Formula & Space group & System & Method & Lowest Γ-point phonon frequency excluding acoustic modes (imaginary reported as negative) [1/cm] \\
\hline
SnAg$_{2}$SrGe & Imm2, #44 & - & PBEsol & 62.88 \\
FeAl (iron monoaluminide) & Imma, #74 & ε$_{biax}$ = +2% in the (001) plane & PET-OMat-S (machine-learned potential) & 152.4 \\
BiTaNa$_{2}$O$_{6}$ & R3, #146 & - & SevenNet-l3i5+D3(BJ) (machine-learned potential) & 31.71 \\
Cu$_{2}$LaMg & Fm$\bar{3}$m, #225 & ε$_{biax}$ = +2.4% in the (111) plane & PBEsol & 51.91 \\
In$_{2}$PN & P3m1, #156 & - & PBEsol & 32.85 \\
MgNb2Ni3 & P4/mmm & -1.6% biaxial strain in the (001) plane & HSE06 & 97.01 \\
Ni$_{2}$Co$_{2}$GeSi & P4mm, #99 & in the Pd$_{2}$Ni$_{2}$GeSi lattice & MACE-MPA-0 (machine-learned potential) & 77.61 \\
GaBa & R$\bar{3}$m, #166 & - & PBEsol & 29.78 \\